formula  symmetry  functional  remark  electron band mass [m_0]
B2MgO6Si  R-3  GGA-PBEsol  -  1.31
CsKSSb2SeTe2  P1  AM05  -  0.77
Cl4InNa2Tl  P2/m  LDA  doubtful  0.60
Cd3HgSTe3  P3m1  HSE  -  0.08
Nb2O7Pb2  C2/m  LAK  -  0.67
C5Si3Ti2  I-4m2  BEEF-vdW  -  0.48
Rb2TaNbO6  Imm2  r²SCAN  -  0.57
GePtZr  F-43m  r²SCAN  -  1.10
H6K2O6Si  R-3  mBJ  -  0.53
Ba2CrNbO6  Fm-3m  MS1  not the ground state  0.63
C3Si2Zr  I-4m2  r²SCAN  -  0.29
Al4O8Si  C2/m  GGA-PBEsol  -  0.40
O4PRb2Tl  I-42m  mBJ  -  2.50
Pb2SeTe2Zn  I-4m2  LAK  -  0.52
As5Ba4P7  P1  TASK  doubtful  0.71
CsRbK2CdAs2  R3m  r²SCAN  -  0.28
AlAuLiSc  F-43m  LDA  -  0.90
Al4As4InN  Imm2  r²SCAN  -  0.12
Ba2ZrPdO6  Fm-3m  r²SCAN+D3(BJ)  doubtful  0.38
AgBr6Cs2P  Fm-3m  r²SCAN  -  0.25
IKMgTe  P3m1  HSE  -  0.23
RbLiCd3O4  Cm  LDA  -  0.20
LiYTe2  P3m1  MS2  -  0.62
As2Be2LiNa  P-3m1  GGA-PBEsol  -  0.37
AuBiCsRb  Ama2  r²SCAN+D3(BJ)-ATM  -  0.23
PPdY  F-43m  r²SCAN  -  0.52
Br6KNaPbSn  R3  GGA-PBEsol  -  0.60
LaO4Sb  C2/c  GGA-PBEsol  -  0.45
CsRhSe2  P-3m1  HLE17  -  0.51
Li4CuNF2  Immm  GGA-PBEsol  -  0.60
BaCa4Sn4Sr3  Pm  GGA-PBEsol  doubtful: the gap is so narrow that the bands may be inverted  0.17
AuCs2H6Sc  Cm  HSE  doubtful  1.26